{"formula": "Cu3Au-type PdAu₃", "xc": "PBEsol", "mean atomic volume [A^3/atom]": 16}